Within HSE06 on r2SCAN geometries, an O atom (bonded to 3 In and 1 Zn; 3.77 Å from the defect) at interstitial H (charge -1; as H on metal; nearest metals In at 1.9 Å, In at 2.1 Å, In at 2.8 Å, In at 2.8 Å and Zn at 2.9 Å) in InGaZnO4 (amorphous, low density, 4.75 g/cm³) (remark: such values missed their lab check; a learned potential made the glass; the structure isn't a minimum in HSE06; usually not the lowest form at this charge) is found to have a NQCC C_Q for ¹⁷O of 1.63 MHz.